We ran RPBE on Co diffusion along the coincidence interface of Cu(001) with TiN(001) (lattices matched 13:9 by surface cells, in-plane rotation 33.7°, TiN lattice strained to fit by 1.5% and 1.5%) (remark: the same calculation in r2SCAN missed its lab check; an idealized interface) and found that its energy of the substitutional Co above the most stable state of Co there is 0.00 eV and its energy of the pair of substitutional Co and a vacancy on Cu sites above the most stable state of Co there is 0.37 eV.